Calculated properties

- gas-phase reaction CrF3 → CrF2 + F: PBE0-D3(BJ) Cr-F internuclear distance to the outgoing ligand in the undissociated reactant 1.722 Å, total Wiberg-Mayer bond index to the leaving ligand 0.76, relaxed force constant of the dissociating bond 458 N/m, Bader fragment charge of the leaving ligand before dissociation -0.64 e, electronic dissociation energy with fragments kept at their geometries in the reactant 458 kJ mol⁻¹
- TaSi2 (tantalum disilicide) (space group P6222), random vacancies on the Si sublattice, Si-site fraction 5%, overall site fraction 3.2/100: PBEsol typical Ta–Ta NN distance 3.20 Å, typical distance d(Ta–Si) to the closest Si atom 2.59 Å, typical Si–Si NN distance 2.55 Å
- NiSi (nickel monosilicide) (space group Pnma), (100)-oriented surface, outer planes as cut: Si/Ni/Ni/Si at depths of 0.0/0.9/1.0/1.9 Å, axes: 5.2 × 3.4 × 5.6 Å: RPBE//rev-vdW-DF2 (remark: not checked against measurements) WF 4.74 eV [experimental value: NiSi (Pnma): work function = 4.84 eV]
- 4H-SiC (P63mc) with Sn on 6.25% of the C sites (3.0×10²¹ cm⁻³), periodic array of neutral dopants, site beside 4 Si (hexagonal), at the undoped r2SCAN lattice, site symmetry 3m, no spin-orbit coupling: HSE06 on r2SCAN geometries (remark: not checked against measurements) calculated host bandgap before doping 3.137 eV
- a rearranged form of fluorinated wurtzite ZnO(10-10), with F, after replacing 4.5 O per nm² by 2 F each, 1.34 nm² cell: HSE06//r2SCAN+rVV10 (remark: a rebuilt layer, which a real surface needn't reach) ΔV_vac relative to the unmodified surface, referenced to the bulk-like potential in the slab interior -0.17 eV
- titanium substituted on the hafnium site at the 180° domain wall on (010) in ferroelectric Pca2_1 HfO2, tetragonal order parameter of equal sign on both sides, polar layers in registry, charge q = 0, defect at (0, 0, 0) referred to the nonpolar parent cell, 53 Å² of wall per defect, wall moves by O shifting within its tetrahedral cation cage: LDA on r2SCAN+rVV10 geometries (remark: not checked against measurements) domain-wall step barrier through the defect, easier direction 0.228 eV, ΔE‡ of the domain-wall step through the defect, harder direction 0.269 eV, overall barrier to wall passage through the defect, lower-barrier direction 0.376 eV, maximum cumulative energy rise as the domain wall passes the defect, harder direction 0.378 eV, pristine-wall migration barrier for the same area of wall 0.191 eV
- aqueous conversion of [Zn(CH2N5)(H2O)5]⁺ (octahedral, singlet, ligand bound by 1 ring N) to [Zn(CH2N5)(H2O)3]⁺ (tetrahedral, singlet, ligand bound by 1 ring N), balanced by liquid water; ligand, in any protonation state: 5-aminotetrazolate: LC-ωPBE-D3(BJ)/SMD//B3LYP-D4 with no outer waters (remark: not checked against measurements) standard-state Gibbs free energy change (25 °C) 8.8 kJ mol⁻¹
- B-doped m-HfO2 (P21/c), 12.5 cat% B, with 3.12% compensating O vacancies, zero pressure, one Hf28B4O62 SQS: HSE06 tr(ε^S)/3 (static, relative) 15.2, minimum principal static dielectric constant (clamped, constant strain) 13.4, second-largest principal static permittivity at constant strain 15.4, largest principal static dielectric constant at fixed strain 16.8